anatase TiO2 (I41/amd) with Zr/(Zr+Ti) = 1.56% (4.6×10²⁰ cm⁻³), periodic array of neutral dopants, at the undoped r2SCAN lattice, no spin-orbit coupling by LAK on r²SCAN geometries (remark: not checked against measurements) => E_V(doped) − E_V(undoped) with the host cores aligned -0.006 eV, Bloch character retained by the valence band edge 99 %, fraction of the valence band edge state on zirconium 0.1 %, CBM energy of the doped crystal relative to the pristine CBM, after alignment at the host cores 0.011 eV, Bloch character retained by the conduction band edge 99 %, Zr-projected weight of the conduction-band edge 0.3 %
Ta2AlC in #194, Zr diffusing by the vacancy mechanism, starting from Zr on Al's site and a vacancy of Al, whose lowest pair has Zr moved to Ta's site by r2SCAN meta-GGA (remark: not checked against measurements; the host rearranges differently round the pair and the lone vacancy) => solute–vacancy binding energy (positive = attractive) 0.22 eV
Ti-O bond-breaking step in wet etching of TiO2 (modeled by the Ti(OH)3-OTi(OH)3 cluster) by liquid water, 4 further explicit waters, in pure water, hydrolysis by B3LYP-D4/C-PCM (remark: this method missed its lab check; the metal has fewer neighbors than in many solids, so may react far more easily than its film; the metal may hold too few waters; ωB97M-V's barriers on metals are below measured ones; forms with a further bridge, which can be much lower, were left out) => Gibbs energy change at 25 °C on going from the structure at the foot of the ωB97M-V barrier to the one at its top 23.7 kJ/mol
I-doped wurtzite CdSe (P6₃mc) with I on 2.78% of the Se sites (4.9×10²⁰ cm⁻³), periodic array of neutral dopants, at the undoped r2SCAN+rVV10 lattice, no spin-orbit coupling by r2SCAN meta-GGA (remark: not checked against measurements) => Fermi energy referenced to the CBM (RBA, dopant-free host, same electron density) 1.096 eV, N(E_F) of the undoped host with rigid bands filled to the same electron concentration 1.1e+21 per eV per cm³
4H-SiC, P dopant on a Si site complexed with a Mg dopant on a Si site, 4H polytype, charge +1, spin 1, on the quasi-cubic site of Si and the quasi-cubic site of Si, about C1 symmetry, nucleus: C with 3 Si at 1.85 to 1.87 Å and 1 Mg at 2.15 Å, with the most spin by r²SCAN on HSE06 geometries (remark: in a test radical the isotropic part was over 25% off the all-electron value) => ¹³C Fermi contact term a 36.6 MHz, anisotropic ¹³C HFC A_aniso (A∥ = A_iso + 2A_aniso) 23.5 MHz
1T-HfS2-monolayer-supported Mg5 cluster, lowest form found, unreacted with the surface by rev-vdW-DF2 (remark: the same calculation in r2SCAN+rVV10 missed its lab check) => binding energy per atom relative to isolated adatoms (positive = bound) -0.13 eV, energy to remove one atom from the cluster as an isolated adatom 0.08 eV, energy per atom above the bulk-metal reference 0.16 eV, cohesive energy per atom of the adsorbed cluster, including its bonding to the surface, vs. free atoms (positive = bound) 1.21 eV, E_frag (3 + 2 atoms, fragments adsorbed) 0.10 eV
Ti(NMe2)4 adsorbed on W(110), with half a layer of O in threefold hollows (2×1), coverage 0.88 per nm², intact by rev-vdW-DF2 (remark: at best metastable, as a reacted form is lower in r2SCAN+rVV10) => shortest Ti_ads–O_surf bond distance 2.08 Å
gas-phase dissociation Mg(OiPr)2 → Mg(OiPr) + OiPr by r²SCAN-D4//ωB97X-D3(BJ) (remark: not checked against measurements) => bond dissociation energy at 0 K 3.82 eV
a C dangling bond (backed by three Si) near the interface of SiO2 on 4H-SiC(1-100), 1.2 Å into the 4H-SiC from interface 2, total charge 0, reaction: C• + H2 → C-H + H by r2SCAN meta-GGA (remark: one path at one site in one model; the same calculation in HSE06 missed its lab check) => energy barrier from the initial state to the transition state 0.75 eV, E_a,rev 0.48 eV, ΔE_rxn 0.27 eV
atomic H adsorbed on Si-terminated tetragonal MoSi2(112) precovered with 6.5 I per nm², 1.24 nm² cell by rev-vdW-DF2 (remark: this method missed its lab check on clean surfaces; the surface itself rearranges; the layer rearranges into a lower form than its reference) => formation energy relative to H2(g) -0.05 eV, ΔΔE_ads vs. clean surface (positive = weaker binding) 0.47 eV
amorphous ZrSiO4, reaction Si-O + H2 → Si-H + H-O of one molecule with one Si-O bond, at one 1.64 Å bond picked as typical, with the attacked Si bonded to 4 O, and the leaving O to 2 Si at an angle of 120° to the bond by PBE0-D3(BJ) on r²SCAN+rVV10 geometries (remark: a learned potential made the glass) => computed gamma-point energy gap of the simulation cell before exposure to the molecule 6.26 eV, computed supercell band gap at Γ with the unreacted molecule nearby 6.25 eV, computed product-state energy gap of the cell at the Gamma point 6.27 eV
oxygen vacancy near the interface between amorphous Al2O3 and ZnO(11-20), 5.6 Å into the ZnO from interface 2, at a site bonded to 4 Zn by HISS (remark: one site in one model; a metastable level in HSE06; the same calculation in HSE06 missed its lab check) => (+2/+1) charge transition level above the VBM of ZnO 2.50 eV, (+1/0) charge transition level above the VBM of ZnO 1.99 eV